BHF2 adsorbed on Mo(110) / rev-vdW-DF2 / shortest bond from adsorbate F to surface Mo: 2.41 Å / shortest bond from adsorbate B to surface Mo: 2.29 Å / shortest bond from adsorbate H to surface Mo: 1.91 Å / F-B bond length within the adsorbate: 1.41 Å / B-H bond length within the adsorbate: 1.32 Å